Calculated properties

LaAu4Ga3 (P4/mmm) by PET-OMAD-S (machine-learned potential) => formation energy -0.46 eV per atom